Calculated properties

1. Hf$_{5}$C$_{4}$N(010) in Immm: the study of adsorption in HSE06 (starting from r2SCAN's structures) HSE06 ΔE$_{ads}$(H) -0.30 eV, OH adsorption energy (HSE06) -0.73 eV, HSE06 adsorption energy difference E$_{ads}$(H) − E$_{ads}$(OH) 0.43 eV
2. rock-salt scandium monophosphide(100), slab: large: the study of adsorption in HSE06 (starting from r2SCAN's structures) HSE06 ΔE$_{ads}$(H) 0.37 eV, CO adsorption energy (HSE06) -0.50 eV, HSE06 adsorption energy difference E$_{ads}$(H) − E$_{ads}$(CO) 0.88 eV
3. CuSi$_{2}$P$_{3}$(010) in Cc, slab: large: the study of adsorption in HSE06 (starting from r2SCAN's structures) (remark: at this coverage) HSE06 ΔE$_{ads}$(H) -0.28 eV
4. Th$_{2}$YCN$_{2}$(01$\bar{1}$2) in P$\bar{3}$m1: the study of adsorption in HSE06 (starting from r2SCAN's structures) HSE06 ΔE$_{ads}$(H) -0.58 eV, HSE06 ΔE$_{ads}$(N) -1.62 eV, difference in adsorption energies (H minus N) at the HSE06 level 1.04 eV
5. TmPt9Sn2 in P-3m1, (0001) surface: the study of adsorption in HSE06 (starting from r2SCAN's structures) HSE06 ΔE$_{ads}$(H) -0.81 eV, HSE06 ΔE$_{ads}$(S) -1.07 eV, difference in adsorption energies (H minus S) at the HSE06 level 0.27 eV
6. NiScAs(110) in F$\bar{4}$3m: the study of adsorption in HSE06 (starting from r2SCAN's structures) HSE06 ΔE$_{ads}$(H) -1.23 eV
7. NiB (nickel monoboride) in P4$_{2}$/nmc, (112) face: the study of adsorption in HSE06 (starting from r2SCAN's structures) HSE06 ΔE$_{ads}$(H) -0.49 eV, CO adsorption energy (HSE06) -1.17 eV, HSE06 adsorption energy difference E$_{ads}$(H) − E$_{ads}$(CO) 0.68 eV
8. Sc5Ni8B6C7 in I4/mmm, (001) surface: the study of adsorption in HSE06 (starting from r2SCAN's structures) HSE06 ΔE$_{ads}$(H) -0.19 eV, CO adsorption energy (HSE06) -0.62 eV, HSE06 adsorption energy difference E$_{ads}$(H) − E$_{ads}$(CO) 0.43 eV
9. Cu$_{5}$Ge(001) in C2/m: the study of adsorption in HSE06 (starting from r2SCAN's structures) HSE06 ΔE$_{ads}$(H) 0.29 eV, CO adsorption energy (HSE06) -0.25 eV, HSE06 adsorption energy difference E$_{ads}$(H) − E$_{ads}$(CO) 0.54 eV
10. Hf2TaMoC4 in R-3m, (01-114) surface: the study of adsorption in HSE06 (starting from r2SCAN's structures) HSE06 ΔE$_{ads}$(H) -1.15 eV
11. half-Heusler titanium cobalt antimonide(110): the study of adsorption in HSE06 (starting from r2SCAN+rVV10's structures) HSE06 ΔE$_{ads}$(H) -2.55 eV
12. In$_{3}$Hf$_{4}$C$_{2}$(0001) in P$\bar{6}$m2: the study of adsorption in HSE06 (starting from r2SCAN's structures) HSE06 ΔE$_{ads}$(H) 0.36 eV